With r2SCAN meta-GGA, we obtain for Y9Pt13 (space group C2/m, no. 12) an E_f of -1.23 eV atom⁻¹.
Calculations on Rb2NaInH6 (space group Fm-3m, no. 225) with r2SCAN meta-GGA yield an E_f of -0.20 eV atom⁻¹.
Calculations on ordered Sr0.75Ca0.25I2 (space group R-3m, no. 166) with r²SCAN+rVV10 yield an E_f of -1.91 eV atom⁻¹.
Calculations on ScPt6Zn (space group P4/mmm, no. 123) with r2SCAN meta-GGA yield an E_f of -0.76 eV atom⁻¹.